Task: estimate the DFT (r2SCAN) result for H interstitial in amorphous In-Ga-Zn-O (In:Ga:Zn = 5:1:6) (net charge -1, hydroxide with Ga–O = 1.96 Å, In–O = 2.18 Å, Zn–O = 2.33 Å, shortest noncovalent H···O distance 2.0 Å) (remark: a learned potential made the glass; this method's wavenumbers just missed their lab check).
Answer: ν_O-H (harmonic) 3522 1/cm, oxygen–hydrogen bond length 0.974 angstrom and H Bader charge 0.59 e

Task: estimate the DFT (r2SCAN) result for hydrogen interstitial (H_i) in amorphous Ga-Zn oxide with Ga:Zn = 1:5 (+1 charge state, OH with O bonded to Zn×3 (1.94/2.05/2.07 Å), d(H···O) = 1.71 Å to the next O) (remark: a learned potential made the glass; this method's wavenumbers just missed their lab check).
Answer: ν_O-H (harmonic) 2980 1/cm, oxygen–hydrogen bond length 1.003 angstrom and H Bader charge 0.63 e

Q: What does DFT (r2SCAN) give for hydrogen interstitial (H_i) in amorphous In-Zn oxide with In:Zn = 5:1 (charge state -1, hydroxyl group, O–Zn bonds 2.02 and 2.40 Å, O–In bond 2.19 Å, nearest H···O contact 1.84 Å) (remark: a learned potential made the glass; this method's wavenumbers just missed their lab check)?
A: The ν_O-H (harmonic) is 3281 1/cm, the oxygen–hydrogen bond length is 0.989 angstrom and the H Bader charge is 0.61 e.

Task: estimate the DFT (r2SCAN) result for interstitial H in amorphous Ga2O3 (charge -1, as a hydroxyl whose O is bonded to Ga at 1.88 Å, Ga at 2.08 Å, with the next O 2.3 Å from H) (remark: a learned potential made the glass; this method's wavenumbers just missed their lab check).
Answer: ν_O-H (harmonic) 3708 1/cm, oxygen–hydrogen bond length 0.968 angstrom and H Bader charge 0.59 e